DFT results

DFT (r2SCAN) predicts that Cr8Co (I4/mmm) (+3% biaxial strain in the (001) plane) (remark: doubtful) has a density of states within about 0.2 eV of the Fermi energy of 0.752 states/eV per atom, a spin polarisation in the vicinity of the Fermi level of 14.49 %, a maximum local spin moment of 1.693 μ_B, a strain energy per atom of 25.74 meV atom⁻¹ and a half-trace of the in-plane stress tensor (compression negative) of 11.54 GPa.
DFT (r2SCAN) predicts that Al5N2PAs2 (R3m) has a density of states within about 0.2 eV of the Fermi energy of 0.037 states/eV per atom.
DFT-LDA predicts that Ga2Bi2S5 (gallium bismuth sulfide) (P-3m1) (in the unit cell of Ga2Bi2Se5) (remark: doubtful) has a density of states within about 0.2 eV of the Fermi energy of 0.191 states/eV per atom.
AM05 predicts that Mo3Sb (molybdenum antimonide) (Pm-3n) (+1% (001) biaxial strain) has a density of states within about 0.2 eV of the Fermi energy of 0.711 states/eV per atom.
DFT (r2SCAN) gives Ni5GaP (nickel gallium phosphide) (P4/mmm) (+0.8% (100) biaxial strain) a density of states within about 0.2 eV of the Fermi energy of 0.172 states/eV per atom, a strain energy per atom of 1.378 meV atom⁻¹ and a half-trace of the in-plane stress tensor (compression negative) of 2.387 GPa.
vdW-DF2 predicts that MnN2Se2 (P-3m1) (-3% (0001) biaxial strain) has a density of states within about 0.2 eV of the Fermi energy of 0.273 states/eV per atom, a spin polarisation in the vicinity of the Fermi level of -49.43 % and a maximum local spin moment of 2.637 μ_B.
DFT-LDA predicts that the Mg-Ta-Bi compound MgTaBi (P4/nmm) (in the unit cell of MgHfBi) has a density of states within about 0.2 eV of the Fermi energy of 0.814 states/eV per atom.
DFT-LDA predicts that the Sr-Ru-Pb compound SrRu2Pb2 (I4/mmm) (in the unit cell of SrRu2Ge2) has a density of states within about 0.2 eV of the Fermi energy of 0.562 states/eV per atom.
DFT (r2SCAN) gives FeB2 (Pmmn) a density of states within about 0.2 eV of the Fermi energy of 0.254 states/eV per atom.
DFT (r2SCAN) gives Hf2CoPd3Ge3 (hafnium cobalt palladium germanide) (Amm2) (in the unit cell of Ti2CoPd3Ge3) a density of states within about 0.2 eV of the Fermi energy of 0.411 states/eV per atom, a spin polarisation in the vicinity of the Fermi level of 8.63 % and a maximum local spin moment of 1.358 μ_B.
DFT (PBEsol) gives the Sr-Rh-Ni-Bi compound Sr2Rh4NiBi3 (P-4m2) (in the unit cell of Sr2Rh4NiSb3) a density of states within about 0.2 eV of the Fermi energy of 0.780 states/eV per atom, a spin polarisation in the vicinity of the Fermi level of -7.07 % and a maximum local spin moment of 0.325 μ_B.
vdW-DF-cx predicts that Cs2RbAuF6 (cesium rubidium gold fluoride) (Fm-3m) (remark: doubtful: a missing or small moment may come from starting with too little spin, or none) has a density of states within about 0.2 eV of the Fermi energy of 1.000 states/eV per atom.
DFT (PBEsol) predicts that the Mn-Ni-Ga compound MnNi6Ga (P4/mmm) has a density of states within about 0.2 eV of the Fermi energy of 0.957 states/eV per atom, a spin polarisation in the vicinity of the Fermi level of -15.79 %, a maximum local spin moment of 3.028 μ_B, a spin-orbit-induced magnetic anisotropy energy (positive for an easy axis) of -0.012 meV atom⁻¹, a volumetric magnetocrystalline anisotropy Kmc (positive for easy axis, negative for easy plane) of -0.178 MJ/m³ and a M_orb for the most magnetic atomic species of 0.013 μ_B.
DFT (r2SCAN) gives SrAuAs (strontium gold arsenide) (P-6m2) (+0.8% (0001) biaxial strain) (remark: doubtful: the average over energy may be far from the value at the Fermi level itself, and can even change the other way) a density of states within about 0.2 eV of the Fermi energy of 0.036 states/eV per atom.
WC gives the Pt-Ni-Al compound Pt2NiAl3 (P-4m2) (under 12 GPa pressure) a density of states within about 0.2 eV of the Fermi energy of 0.475 states/eV per atom.
DFT (r2SCAN) predicts that InAlB2P4 (P3m1) (-1.5% (0001) biaxial strain) has a density of states within about 0.2 eV of the Fermi energy of 0.106 states/eV per atom, a strain energy per atom of 5.424 meV atom⁻¹ and a half-trace of the in-plane stress tensor (compression negative) of -3.263 GPa.